| compound | symmetry | system | theory | remark | result |
|---|---|---|---|---|---|
| the gas-phase reaction ZrCl3(OiPr) → ZrHCl3 + Me2CO | - | - | PBE0-D3(BJ) | not checked against measurements | molar enthalpy of reaction, Δ_rH_m, at 298 K 262.0 kJ mol⁻¹; ΔS_rxn at 298 K and 1 bar 162 J/(mol K) |
| reaction NH* + O* → OH* + N* on Si-terminated C54-TiSi2(111) | - | - | harmonic transition-state theory on r2SCAN+rVV10//rev-vdW-DF2 | the same calculation in rev-vdW-DF2 missed its lab check on barriers | base-10 logarithm of the per-site forward rate constant in s⁻¹ at 200 °C and unit coverages 7.4; base-10 logarithm of the per-site forward rate constant in s⁻¹ at 300 °C and unit coverages 8.4; base-10 logarithm of the per-site forward rate constant in s⁻¹ at 400 °C and unit coverages 9.1; lg(k_rev/s⁻¹) at 300 °C, site-normalised, unit coverages 11.3 |
| clean Ru(0001) | - | reaction Hf(NO3)4 → HfN4O12* (with its ring open) at a full inhibitor layer of acetylacetone (enol) (bound by Hacac → C5H7O2* + ½ H2; 2.5 per nm²), less one molecule per cell,, lateral cell area 1.57 nm², under 10 Pa of gas | transition-state theory on optB88-vdW//r2SCAN+rVV10 | not checked against measurements; other bonds change too; with estimated vibrations | log₁₀ of the net reaction rate per surface site (s⁻¹) at 150 °C, side reactions ignored 4.1; log₁₀ of the net reaction rate per surface site (s⁻¹) at 250 °C, side reactions ignored 4.0; log₁₀ of the net reaction rate per surface site (s⁻¹) at 350 °C, side reactions ignored 4.0 |
| Ir2P | Fm-3m | - | r2SCAN + Boltzmann transport with electron-phonon scattering | this method missed its lab check on Hall coefficients for a constant mean free path; the lattice has imaginary phonons at 295 K in one or more functionals | ordinary R_H (295 K, B → 0) 1.94 ×10⁻¹⁰ m³/C; Hall mobility limited by electron-phonon scattering at T = 295 K 51 cm²/(V s) |
| free-standing wz-ZnO(11-20) (bulk space group P6_3mc, thickness of 10 cation layers) | - | 3 HF adsorbed on each surface per 29 Å² cell | r2SCAN+rVV10 | not checked against measurements | mean cation–fluorine bond length for 1-fold coordinated surface fluorine 1.92 Å; mean QTAIM charge of surface fluorine bonded to 1 cation -0.77 e; mean bond distance from surface F to its 2 nearest-neighbor cations 2.07 Å; mean Bader charge q_B of μ_2-F at the surface -0.79 e; mean bond distance from surface F to its 3 nearest-neighbor cations 2.13 Å; mean Bader charge q_B of μ_3-F at the surface -0.79 e |
| decomposition of adsorbed HI to H and I adatoms over nickel-terminated delta-Ni2Si(100) (lattice constants ordered b < a < c) | - | - | r2SCAN+rVV10//rev-vdW-DF2 | the same calculation in rev-vdW-DF2 missed its lab check; the saddle is mainly another motion than the bond's breaking | activation energy from the adsorbed reactant 0.05 eV; E_a,app (from the gas-phase reactant) -0.82 eV |
| gaseous PHCl⁺ | - | singlet, cation of: chlorohydridophosphorus | ωB97X-D3(BJ) | - | Hirshfeld charge of the phosphorus atom 0.67 e; Hirshfeld charge of the hydrogen atom 0.07 e; Hirshfeld charge of the chlorine atom 0.26 e |
| benzaldehyde adsorbed on β-Si3N4(0001) with 6.0 NH2 and 6.0 NH per nm² | - | 0.67 intact molecules per nm² | r2SCAN+rVV10 | - | q_ads (Bader, net) -0.02 e; adsorption-induced vacuum level shift -0.07 eV |
| Fe single atom + V_S(top) + V_S(bottom), nearest pair, in free-standing 1T-HfS2 monolayer | - | where the adatom comes to rest | r2SCAN+rVV10 | - | electrons lost by Fe according to Bader charge analysis -0.28 e; Hirshfeld-partitioned spin magnetization on Fe 2.48 Bohr magnetons; net spin moment 2 Bohr magnetons; closest Fe–S distance 2.25 Å; closest Fe–Hf distance 2.63 Å |
| amorphous Ga-Zn oxide (Ga:Zn = 2:1) | - | O atom (bonded to 2 Ga at 1.82 to 1.83 Å), defect-free, quenched sample 2 | r2SCAN with semicore states | such values missed their lab check; a learned potential made the glass | oxygen-17 quadrupolar coupling C_Q 5.57 MHz |
| the reaction 1/2 [IrCl3]2(g) + 3/2 SiH(CH3)3(g) → Ir(s) + 3/2 SiCl(CH3)3(g) + 3/2 HCl(g) | - | - | ωB97M(2) with measured sublimation enthalpies | the same calculation in ωB97M-V missed its lab check | reaction enthalpy at 298 K -3.48 eV |
| Ir(cyclo[CCH2CH2CHCHCH2CH2CH])(EtCp) adsorbed on Si-terminated IrSi(011) (axes b < a < c) | - | - | rev-vdW-DF2 | - | minimum adsorbate–surface Ir–Si distance 2.35 Å; d_min(Ir_ads-Ir_surf) 2.87 Å; minimum adsorbate–surface C–Ir distance 2.18 Å; minimum adsorbate–surface C–Si distance 1.90 Å; longest C–C bond in the adsorbed species 1.56 Å; longest iridium-carbon bond length in the adsorbate 2.42 Å |
| the gas-phase ion-pair formation e⁻ + MnH(CO) → MnH⁻ + CO⁺ + e⁻ | - | - | ωB97M-V//ωB97X-D3(BJ) | not checked against measurements | reaction threshold energy from thermochemistry at 0 K 13.99 eV |
| gas-phase dissociative electron attachment e⁻ + SiHEt2 → SiEt2⁻ + H | - | - | PBE0-D3(BJ)//ωB97X-D3(BJ) | not checked against measurements | reaction threshold energy from thermochemistry at 0 K 2.23 eV |
| gas-phase abstraction Co(tmeda)Cl2 + CH3 → Co(CH3N(CH3)CH2CHN(CH3)CH3)Cl2 + CH4 | - | tmeda: tetramethylethylenediamine | ωB97X-D3(BJ) | spin-contaminated | Δ_rS(298 K, 1 bar) 9.3 J/(mol K); ΔZPE_rxn 3.5 kJ mol⁻¹ |
| gaseous TiI3 | - | name: titanium triiodide | B2GP-PLYP-D3(BJ)//ωB97X-D3(BJ) | - | vertical IP 7.67 eV |
| short-circuited metal-ferroelectric-metal capacitor of P4mm BaTiO3(001) with LaO-terminated LaNiO3(001) as the metal | - | 17 cation planes thick, ending in TiO2, cubic perovskite LaNiO3 strained to fit the film, abrupt single-domain model, planes counted from the interface that the polarization points away from | r2SCAN+rVV10 | not checked against measurements | average cation Bader charge in cation layer 1 2.31 e; average cation Bader charge in cation layer 2 1.56 e; average cation Bader charge in cation layer 3 2.30 e; average cation Bader charge in cation layer 4 1.56 e; average cation Bader charge in cation layer 5 2.30 e; average cation Bader charge in cation layer 6 1.56 e |
| the reaction Ta(NH)Cl4* → Ta(HCl)NCl3* on N-terminated ε-TaN(10-11) | - | - | harmonic transition-state theory on rev-vdW-DF2 | this method missed its lab check on barriers; the barrier may be too low, as DFT didn't follow the whole path; the barrier may be far too high, as the path may not begin at the reactant's lowest pose | log10(k_−1/s⁻¹), reverse step, T = 300 °C -0.3 |
| α-cristobalite SiO2(101) slab with single (Q3) silanols at a coverage of 4.9 nm⁻² | - | C atom (in C6H18HfN3; bonded to 2 H, N and C; one of 2 alike) of the adsorbed product of the step O-Hf(NEtMe)3* + NH3 → O-Hf(NH2)(NEtMe)2* + HNEtMe (earlier: Hf(NEtMe)4 binds at O-H and loses NEtMe as HNEtMe), 0.61 nm⁻² coverage | r2SCAN ΔSCF on r2SCAN+rVV10 geometries | its lab check passed, but had no case like this; the product may have lower forms | BE(C 1s) relative to E_vac of the surface prior to adsorption (single-line experimental calibration) 290.65 eV |
| Si(111), with one H on each top Si atom | - | surface Si atom (bonded to 2 Si, and to 2 O of the adsorbate; 0.7 Å above the adsorbate-free surface's top heavy atom) beside reacted H2O2 (split into 2 × OH (on Si)), coverage 0.87 per nm² | r2SCAN on r2SCAN+rVV10 geometries | other products may be lower | Bader charge on Si in the ground state 1.72 e; QTAIM charge of Si in the presence of the core hole, including the hole's charge 0.94 e |
| gas-phase ion-pair formation e⁻ + Al(allyl) → Al⁺ + allyl⁻ + e⁻ | - | - | ωB97M-V//ωB97X-D3(BJ) | not checked against measurements | reaction threshold energy from thermochemistry at 0 K 7.92 eV |
| amorphous InGaZnO_x (In/Ga/Zn molar ratio 2/1/1) | - | Zn atom (bonded to 4 O; 3.34 Å from the defect) at an O vacancy holding two H (charge 0; as two H on metals; the missing O was bonded to 2 In and 2 Zn; nearest metals Zn at 2.0 Å, In at 2.1 Å, In at 2.2 Å, Zn at 2.5 Å and Zn at 3.4 Å) | DFT-r2SCAN | such values missed their lab check; a learned potential made the glass | ⁶⁷Zn quadrupole coupling constant (C_Q) -20.4 MHz; EFG asymmetry parameter η 0.69 |
| GaN (space group P6_3mc) doped with 9.2×10²⁰ cm⁻³ of S replacing 2.08% of the N atoms | - | regularly spaced neutral dopants, constrained to the pristine r2SCAN cell, no SO coupling | DFT-r2SCAN | the same calculation in HSE06 missed its lab check | Fermi level relative to the valence band maximum 3.507 eV; doping-induced increase in optical bandgap 1.337 eV; electron conductivity effective mass 0.423 m0; bare plasma frequency ω_p 1.73 eV |
| SnO2 (tetragonal, P42/mnm) with 2.08% Cl occupancy of the O site (1.1×10²¹ cm⁻³) | - | periodic doping, neutral dopants in a C_2v configuration, cell held at the pristine r2SCAN size and shape, no spin-orbit interaction | DFT-r2SCAN | not checked against measurements; another form is close in energy, and other methods may prefer it | Fermi level relative to the conduction band minimum in the rigid-band model of the undoped host with the same number of electrons 1.293 eV; rigid-band density of states at the Fermi level of the undoped host at the same electron concentration 1.8e+21 per eV per cm³ |
| Gd substituting for Al at the 180° domain wall on (11-20) in wurtzite AlN | - | armchair-type IDB, defect with net charge 0e, defect coverage of one per 107 Å², planar wall displacement | LDA on r2SCAN+rVV10 geometries | not checked against measurements | barrier to the wall stepping through the defect in the more favourable direction 1.751 eV; E_a for the wall step through the defect, harder direction 1.751 eV; overall migration barrier of the domain wall past the defect in the easier direction 2.061 eV; overall activation energy for the domain wall to cross the defect, harder direction 2.061 eV; intrinsic domain-wall motion barrier (no defect) for the same wall area 1.946 eV |
| gaseous CH3CNC(CH3)3 | - | - | ωB97M-V//ωB97X-D3(BJ) | not checked against measurements | adiabatic electron affinity (EA_a) 0.66 eV |
| Ce-alloyed anatase TiO2 with 1 Ce on the Ti sublattice per 8 formula units | - | stress-free, space group Cmm2 | r2SCAN+rVV10 | not checked against measurements; functionals give different space groups | O character of the VBM 0.94; Ti character of the VBM 0.05; relative contribution of Ce orbitals to the CB edge 0.97 |
| SnF4(001) facet | - | reaction Sn(hfac)3* + F* + Hhfac(g) → Sn(hfac)4* + HF(g) at a top Sn atom (originally bonded to 6 F), A = 1.65 nm² per surface cell | RPBE//r2SCAN+rVV10 | not checked against measurements; a state may be metastable; crowded by its periodic images | reaction energy of the ligand uptake step 1.87 eV |
| TiN(100) (clean surface) | - | reaction MoCl5 → MoCl4* + Cl* at a full inhibitor layer of butanethiol (bound by BuSH → C4H9S* + ½ H2; 5.6 per nm²), lateral cell area 1.78 nm², under 10 Pa of gas | transition-state theory on rev-vdW-DF2//r2SCAN+rVV10 | not checked against measurements; from a constrained structure, not a true saddle; its electronic state is in doubt; other bonds change too; the inhibitors move aside, over an unknown barrier; the reference layer relaxed to a lower form; the top may be a constrained point on the way into the layer; with estimated vibrations | log10(k_−1/s⁻¹) for the reverse step at 400 °C -0.7 |
| gas-phase reaction InMe2(nBu) → InHMe2 + C4H8 | - | C4H8: 1-butene | r2SCAN-D4//PBE0-D3(BJ) | not checked against measurements | single-step barrier height in enthalpy at 298 K 123.8 kJ mol⁻¹ |
| free-standing (001)-cut slab of Pbca TiO2 (brookite) containing 6 layers of metal atoms | - | orientation referred to a 9.2 Å × 5.4 Å × 5.1 Å cell, in-plane strain ε_xx = ε_yy = -2%, uncovered faces | one-shot HSE06 on r2SCAN+rVV10 orbitals and geometries | not checked against measurements | surface energy (mean of both faces, relative to the equally strained crystal) 1.06 J/m2 |
| clean Mo(110) | - | Si atom (bonded to 2 N and 2 C) of intact adsorbed SiMe2(NMe2)2, 0.89 nm⁻² coverage | r2SCAN on r2SCAN+rVV10 geometries | at best metastable, as a reacted form is lower | Bader charge on Si in the ground state 2.88 e |